Computed values

When Ba₃IrO₆Zn (space group C2/c) is calculated with r2SCAN meta-GGA, the fully spin-polarised energy range at the top of the valence band is 0.18 eV and the opposite-spin CBM relative to the overall CBM is 2.15 eV.
When IrNb₂Pd₂ (space group Immm) is calculated with r2SCAN meta-GGA, the L* value is 80, the colour parameter a* is 2, the b* coordinate in CIELAB colour space is 1 and the chroma C* is 2.
We ran r2SCAN meta-GGA on ScCu2Zn9 (space group I41/amd) and found that its spectral extent of optical hyperbolicity is 0.00 eV and its average interband contribution to Im(ε) in the 800–2500 nm range is 51.
We ran r2SCAN meta-GGA on Rh2InGe (space group Pmmn) and found that its spectral extent of optical hyperbolicity is 0.00 eV and its average interband contribution to Im(ε) in the 800–2500 nm range is 30.
When Al₂NiV (space group P4/mmm) is calculated with r2SCAN meta-GGA, the mean Bader atomic volume of vanadium is 14.0 Å³, the mean Bader atomic volume of nickel is 18.6 Å³ and the mean Bader atomic volume of aluminum is 10.0 Å³.
We ran r2SCAN meta-GGA on BaFGaO₄Sr₂ (space group I4/mcm) and found that its in-plane (ab) hole effective mass is 4.1 m_e and its hole effective mass along [001] is 2.0 m_e.
In experiments on CuMgZn (phase not stated), the bulk modulus is 58 GPa. When CuMgZn (space group Imma) is calculated with r2SCAN meta-GGA, the incompressibility is 92 GPa.
We ran r2SCAN meta-GGA on RhRu₃Ti₄ (space group Pmmm) and found that its nearest-neighbour bond length d(Ti–Ru) is 2.63 angstrom and its nearest-neighbour bond length d(Ti–Rh) is 2.66 angstrom.
When CaIn₃Pt (space group I4mm) is calculated with r2SCAN meta-GGA, the ε″ (interband, 3 eV) is 14 and the ε″ (interband, 5 eV) is 4.2.
When BaLiScTe₃ (space group Cmcm) is calculated with HSE06 hybrid DFT, the calculated electronic band gap is 1.3 eV.
We ran r2SCAN meta-GGA on IrPdV₂ (space group P4/mmm) and found that its L* value is 83, its colour parameter a* is 3, its b* coordinate in CIELAB colour space is 3 and its chroma C* is 4.
When Cu₃Ni₂Ti₂ (space group C2/m) is calculated with r2SCAN meta-GGA, the ε″ (interband, 3 eV) is 26 and the ε″ (interband, 5 eV) is 8.2.